Relaxed structures from a DFT study of N on O's site next to Ti on In's site in In2O3 (Ia-3)

They can include metastable forms, forms that only their symmetry keeps from distorting, and reference structures, such as a clean host or a free molecule. Many lattices were held, and may come from another functional. Learned potentials proposed many of the starting structures, and made any amorphous part.

A supercell with the defect (31 In, 1 N, 47 O and 1 Ti atoms, charge +2), relaxed in r2SCAN:
80
Lattice="0 10.157 0 0 0 -10.157 -10.157 0 0" pbc="T T T"
In -5.102 0.015 -10.153
In -5.04 5.072 -10.155
In -0.057 0.017 -10.112
In -2.52 7.346 -10.139
In -7.562 7.888 -10.08
O -6.525 1.335 -9.207
O -3.631 3.751 -9.204
O -8.689 6.407 -9.113
O -1.444 8.862 -9.113
O -0.991 1.466 -8.821
O -9.178 3.65 -8.841
O -1.323 6.066 -8.773
O -4.095 6.519 -8.818
O -6.036 8.74 -8.791
O -8.817 9.176 -8.815
O -3.749 0.979 -8.735
O -6.404 4.109 -8.737
In -5.078 2.544 -7.977
In -0.001 7.619 -7.934
In -7.281 0.002 -7.63
In -2.221 0.031 -7.589
In -7.936 5.058 -7.6
In -2.868 5.091 -7.637
In -10.154 2.549 -7.287
In -5.071 7.614 -7.262
O -8.823 0.943 -6.509
O -1.338 4.126 -6.506
O -6.421 6.069 -6.493
O -3.739 9.176 -6.493
O -6.043 1.424 -6.439
O -4.112 3.661 -6.443
O -9.194 6.516 -6.36
O -0.961 8.719 -6.359
O -8.735 3.739 -6.053
O -1.409 1.334 -6.04
O -3.627 6.403 -6.02
O -6.537 8.836 -6.017
In -10.152 0.003 -5.063
In -5.058 0.01 -5.099
In -7.598 2.205 -5.12
In -2.561 2.867 -5.125
In -10.155 5.055 -5.081
In -5.104 5.069 -5.104
In -7.617 7.299 -5.056
In -2.553 7.949 -5.068
O -3.62 1.318 -4.109
O -6.535 3.753 -4.114
O -1.398 6.437 -3.946
O -8.774 8.779 -3.892
O -9.175 1.436 -3.762
O -0.98 3.642 -3.764
O -6.378 0.988 -3.681
O -3.779 4.086 -3.692
O -6.079 6.503 -3.726
O -4.089 8.728 -3.728
O -8.924 6.151 -3.584
O -1.247 9.064 -3.575
Ti -0.042 7.57 -3.035
In -5.076 2.539 -2.885
In -7.896 0.087 -2.591
In -2.262 4.979 -2.593
In -7.277 5.082 -2.538
In -2.879 10.141 -2.532
In -0.001 2.537 -2.212
In -5.078 7.613 -2.197
O -1.345 0.982 -1.433
O -8.798 4.068 -1.447
O -3.601 6.08 -1.424
O -6.573 9.139 -1.401
O -4.112 1.421 -1.345
O -6.033 3.659 -1.344
N -0.545 7.044 -1.259
O -9.663 8.137 -1.214
O -8.758 1.229 -0.99
O -1.401 3.832 -0.997
O -6.448 6.403 -0.963
O -3.719 8.829 -0.962
In -2.547 2.22 -0.008
In -7.611 2.872 -0.006
In -10.096 5.126 -0.014

A supercell with the defect (31 In, 1 N, 47 O and 1 Ti atoms, charge +2), relaxed in HSE06:
80
Lattice="0 10.157 0 0 0 -10.157 -10.157 0 0" pbc="T T T"
In -5.037 5.073 -10.15
In -5.104 0.017 -10.146
In -0.061 0.028 -10.107
In -2.516 7.348 -10.146
In -7.555 7.887 -10.075
O -6.529 1.334 -9.2
O -3.627 3.754 -9.198
O -8.683 6.405 -9.116
O -1.446 8.867 -9.116
O -0.999 1.47 -8.822
O -9.17 3.652 -8.843
O -1.317 6.073 -8.78
O -4.085 6.521 -8.816
O -6.042 8.742 -8.785
O -8.821 9.17 -8.823
O -3.753 0.988 -8.732
O -6.399 4.103 -8.736
In -5.078 2.546 -7.97
In 0 7.618 -7.938
In -7.285 0.001 -7.627
In -2.227 0.028 -7.59
In -7.931 5.06 -7.601
In -2.862 5.093 -7.637
In -10.153 2.55 -7.291
In -5.069 7.613 -7.26
O -8.826 0.948 -6.51
O -1.335 4.121 -6.507
O -6.416 6.071 -6.49
O -3.743 9.173 -6.488
O -6.051 1.424 -6.435
O -4.103 3.663 -6.441
O -9.188 6.517 -6.363
O -0.966 8.717 -6.362
O -1.411 1.33 -6.051
O -8.733 3.74 -6.062
O -3.623 6.404 -6.022
O -6.54 8.836 -6.017
In -5.06 0.01 -5.097
In 0.001 0.003 -5.066
In -7.599 2.209 -5.119
In -2.56 2.861 -5.126
In -10.151 5.053 -5.085
In -5.103 5.067 -5.103
In -7.618 7.299 -5.054
In -2.554 7.949 -5.067
O -3.621 1.316 -4.103
O -6.535 3.754 -4.107
O -1.393 6.434 -3.94
O -8.782 8.78 -3.887
O -9.171 1.434 -3.766
O -0.985 3.64 -3.769
O -6.378 0.994 -3.682
O -3.78 4.078 -3.695
O -6.086 6.501 -3.724
O -4.086 8.728 -3.726
O -8.924 6.152 -3.588
O -1.252 9.06 -3.581
Ti -0.044 7.567 -3.033
In -5.077 2.539 -2.881
In -7.894 0.088 -2.596
In -2.267 4.974 -2.599
In -7.276 5.081 -2.535
In -2.881 10.141 -2.529
In -0.002 2.536 -2.217
In -5.078 7.611 -2.197
O -1.348 0.988 -1.431
O -8.796 4.063 -1.448
O -3.594 6.083 -1.424
O -6.582 9.138 -1.394
O -4.111 1.42 -1.341
O -6.036 3.661 -1.34
N -0.533 7.051 -1.263
O -9.678 8.125 -1.221
O -8.765 1.225 -1
O -1.396 3.834 -1.008
O -6.437 6.404 -0.966
O -3.728 8.828 -0.966
In -2.55 2.224 -0.008
In -7.609 2.871 -0.005
In -10.092 5.125 -0.018

A supercell with the defect (31 In, 1 N, 47 O and 1 Ti atoms, charge +2), relaxed in PBEsol:
80
Lattice="0 10.157 0 0 0 -10.157 -10.157 0 0" pbc="T T T"
In -5.101 0.016 -10.152
In -5.039 5.075 -10.156
In -0.056 0.023 -10.11
In -2.512 7.343 -10.147
In -7.557 7.89 -10.076
O -6.525 1.337 -9.205
O -3.631 3.751 -9.202
O -8.69 6.41 -9.113
O -1.44 8.863 -9.114
O -0.994 1.467 -8.82
O -9.177 3.656 -8.843
O -1.322 6.068 -8.772
O -4.089 6.521 -8.82
O -6.036 8.744 -8.788
O -8.816 9.174 -8.817
O -3.748 0.983 -8.737
O -6.404 4.109 -8.741
In -5.077 2.547 -7.979
In -0.001 7.619 -7.937
In -7.28 0.002 -7.629
In -2.22 0.031 -7.588
In -7.938 5.06 -7.601
In -2.868 5.093 -7.637
In -10.153 2.55 -7.287
In -5.07 7.613 -7.26
O -8.823 0.944 -6.506
O -1.338 4.123 -6.504
O -6.423 6.071 -6.491
O -3.737 9.174 -6.49
O -6.044 1.423 -6.44
O -4.109 3.665 -6.444
O -9.192 6.516 -6.361
O -0.963 8.72 -6.36
O -8.736 3.739 -6.056
O -1.404 1.334 -6.043
O -3.63 6.404 -6.022
O -6.535 8.836 -6.018
In -10.151 0.001 -5.06
In -5.056 0.011 -5.1
In -7.597 2.205 -5.121
In -2.56 2.866 -5.126
In -5.106 5.068 -5.105
In 0.001 5.056 -5.081
In -7.62 7.301 -5.054
In -2.552 7.948 -5.067
O -3.62 1.318 -4.105
O -6.534 3.753 -4.11
O -1.4 6.434 -3.943
O -8.777 8.778 -3.879
O -9.171 1.434 -3.762
O -0.982 3.642 -3.764
O -6.377 0.992 -3.687
O -3.779 4.082 -3.699
O -6.085 6.501 -3.726
O -4.086 8.728 -3.728
O -8.929 6.154 -3.583
O -1.246 9.058 -3.575
Ti -0.044 7.567 -3.034
In -5.075 2.54 -2.885
In -7.893 0.089 -2.591
In -2.263 4.978 -2.595
In -7.278 5.082 -2.539
In -2.879 10.139 -2.532
In -0.002 2.536 -2.213
In -5.078 7.612 -2.198
O -1.344 0.981 -1.432
O -8.798 4.066 -1.448
O -3.605 6.08 -1.425
O -6.571 9.14 -1.396
O -4.11 1.417 -1.346
O -6.035 3.663 -1.345
N -0.547 7.04 -1.253
O -9.682 8.115 -1.211
O -8.76 1.232 -0.993
O -1.4 3.827 -1.002
O -6.446 6.405 -0.967
O -3.72 8.826 -0.966
In -2.548 2.219 -0.009
In -7.61 2.876 -0.007
In -10.098 5.131 -0.022

A supercell with the defect (31 In, 1 N, 47 O and 1 Ti atoms, charge +2), relaxed in RPBE:
80
Lattice="0 10.157 0 0 0 -10.157 -10.157 0 0" pbc="T T T"
In -5.102 0.016 -10.156
In -0.057 0.016 -10.115
In -2.513 7.34 -10.146
In -7.563 7.892 -10.081
O -6.535 1.332 -9.21
O -3.621 3.757 -9.208
O -8.681 6.404 -9.114
O -1.453 8.866 -9.113
O -0.989 1.475 -8.826
O -9.183 3.645 -8.848
O -1.316 6.062 -8.765
O -4.094 6.531 -8.826
O -6.031 8.734 -8.796
O -8.821 9.178 -8.806
O -3.753 0.977 -8.729
O -6.399 4.115 -8.733
In -5.078 2.547 -7.983
In -0.001 7.619 -7.934
In -7.279 0.001 -7.631
In -2.219 0.035 -7.586
In -7.94 5.056 -7.598
In -2.869 5.093 -7.639
In -10.152 2.549 -7.285
In -5.07 7.613 -7.26
O -8.829 0.938 -6.516
O -1.332 4.13 -6.514
O -6.419 6.069 -6.502
O -3.741 9.175 -6.502
O -6.038 1.432 -6.436
O -4.114 3.655 -6.44
O -9.198 6.526 -6.353
O -0.957 8.71 -6.351
O -1.412 1.33 -6.034
O -8.727 3.742 -6.047
O -3.617 6.395 -6.018
O -6.547 8.845 -6.013
In -5.055 0.01 -5.101
In -7.596 2.2 -5.12
In -2.561 2.871 -5.126
In -10.156 5.057 -5.078
In -5.107 5.069 -5.106
In -7.62 7.301 -5.055
In -2.551 7.947 -5.068
In -10.149 10.156 -5.057
O -3.608 1.315 -4.111
O -6.545 3.756 -4.116
O -1.407 6.435 -3.947
O -8.769 8.776 -3.884
O -9.174 1.443 -3.764
O -0.978 3.632 -3.767
O -6.371 0.982 -3.674
O -3.784 4.091 -3.687
O -6.078 6.511 -3.734
O -4.092 8.718 -3.736
O -8.931 6.145 -3.568
O -1.241 9.067 -3.559
Ti -0.043 7.569 -3.032
In -5.075 2.54 -2.887
In -7.899 0.086 -2.585
In -2.258 4.981 -2.589
In -7.278 5.082 -2.542
In -2.879 10.138 -2.535
In -0.002 2.535 -2.21
In -5.079 7.613 -2.197
O -8.805 4.071 -1.46
O -1.337 0.976 -1.444
O -3.611 6.081 -1.433
O -6.563 9.14 -1.406
O -4.113 1.428 -1.343
O -6.032 3.652 -1.341
N -0.548 7.041 -1.252
O -9.666 8.132 -1.205
O -8.749 1.227 -0.982
O -1.408 3.833 -0.991
O -6.461 6.399 -0.966
O -3.707 8.832 -0.963
In -2.547 2.217 -0.011
In -7.612 2.876 -0.009
In -10.096 5.131 -0.023
In -5.04 5.076 -0.001
